DFT results

TlLu6Sc5O18 (space group Cm) by HSE06 hybrid DFT → formation energy per atom -3.41 eV per atom
Rb2Zr(BO3)2 (space group R-3m) by r2SCAN meta-GGA → formation energy per atom -2.82 eV per atom